Relaxed structures from a DFT study of the reaction O-SiMe(OMe)2* + H2O → O-SiMe(OH)(OMe)* + MeOH (co-reactant's ligand exchange; following O-H* + SiMe(OMe)3 → O-SiMe(OMe)2* + MeOH; the grafted Si is bonded to one O of the surface) on α-cristobalite SiO2(101) with 4.9 single silanols per nm²

They can include metastable forms, forms that only their symmetry keeps from distorting, and reference structures, such as a clean host or a free molecule. Many lattices were held, and may come from another functional. Learned potentials proposed many of the starting structures, and made any amorphous part.

A slab (2 C, 22 H, 66 O and 33 Si atoms), relaxed in r2SCAN+rVV10 with the first 40 atoms held:
123
Lattice="12.8567 0 0 -2.0524 12.6918 0 0 0 25" pbc="T T F"
H 7.08 2.814 6
H 3.353 5.987 6
H -0.375 9.16 6
H 8.755 12.333 6
H 1.73 0.184 6.474
H 10.859 3.357 6.474
H 7.132 6.53 6.474
H 3.405 9.703 6.474
O 5.86 1.102 7.332
O 2.133 4.275 7.332
O 11.262 7.448 7.332
O 7.535 10.621 7.332
Si 6.589 2.542 7.355
Si 2.862 5.715 7.355
Si -0.866 8.888 7.355
Si 8.264 12.061 7.355
Si 2.254 0.294 7.843
O 9.266 0.518 7.774
Si 11.383 3.467 7.843
O 5.539 3.691 7.774
Si 7.656 6.64 7.843
O 1.812 6.864 7.774
Si 3.929 9.813 7.843
O 10.942 10.037 7.774
O 0 2.816 7.898
O 9.129 5.989 7.898
O 5.402 9.162 7.898
O 1.675 12.335 7.898
Si 5.232 0.017 8.345
O 2.383 1.84 8.29
Si 1.505 3.19 8.345
O 11.512 5.013 8.29
Si 10.634 6.363 8.345
O 7.785 8.186 8.29
Si 6.907 9.536 8.345
O 4.058 11.358 8.29
O 7.806 2.577 8.414
O 4.078 5.75 8.414
O 0.351 8.923 8.414
O 9.48 12.096 8.414
Si 9.11 1.722 8.849
Si 1.648 8.063 8.848
Si 10.776 11.238 8.85
O 10.41 2.679 8.863
Si 5.379 4.894 8.852
O 6.68 5.851 8.865
O 2.953 9.018 8.87
O -0.771 12.187 8.868
O 1.544 3.837 9.821
O 10.685 7.023 9.812
O 6.898 10.161 9.838
O 5.253 0.605 9.853
O 8.948 1.154 10.348
O 1.427 7.454 10.328
O 10.531 10.669 10.341
O 5.2 4.32 10.353
O 0.17 2.101 11.22
O 9.2 5.353 11.177
Si 10 6.758 11.241
Si 4.634 0.391 11.328
Si 0.891 3.55 11.262
O 5.451 8.555 11.328
Si 6.27 9.958 11.312
O 1.758 11.686 11.368
O 3.63 1.622 11.64
O -0.175 4.714 11.608
O 8.985 7.961 11.579
O 5.298 11.186 11.69
Si 9.452 1.4 11.868
Si 5.698 4.538 11.88
Si 1.92 7.631 11.856
Si 11.063 10.829 11.859
O -0.328 10.165 11.981
O 10.916 0.765 12.111
O 7.17 3.924 12.119
O 3.396 7.008 12.053
O 9.592 2.973 12.218
O 5.813 6.109 12.25
O 2.052 9.195 12.24
Si 8.716 4.322 12.336
O -1.638 12.38 12.286
Si 12.47 1.09 12.368
O 2.053 3.605 12.387
O 11.155 6.742 12.375
Si 4.912 7.443 12.373
O 7.46 9.933 12.408
Si 1.189 10.556 12.372
O 5.786 0.412 12.459
Si -0.397 5.856 12.736
O 8.39 0.686 12.831
Si 3.385 2.767 12.759
O 4.652 3.767 12.844
O 0.886 6.837 12.813
Si 8.768 9.054 12.757
O 10.047 10.045 12.845
Si 5.113 12.324 12.849
O -0.157 1.796 13.821
O 8.94 5.041 13.786
O 4.963 8.037 13.897
O 1.298 11.075 13.902
H 9.842 4.986 14.136
H 0.748 1.756 14.164
O 3.024 2.093 14.201
O -0.762 5.152 14.161
H 8.677 7.351 14.202
O 8.479 8.297 14.166
H -0.411 4.266 14.314
H 5.834 8.258 14.253
H -0.833 8.911 14.328
O 5.084 11.745 14.338
H 3.595 1.384 14.514
H 4.424 11.088 14.646
H 3.674 9.108 14.772
O 3.343 9.913 15.21
C -0.434 8.646 15.313
Si 1.747 10.268 15.273
O 0.975 8.843 15.37
H -0.628 7.588 15.499
H -0.952 9.238 16.075
H 2.101 12.293 16.605
C 1.458 11.41 16.683
H 0.42 11.751 16.715
H 1.688 10.922 17.633
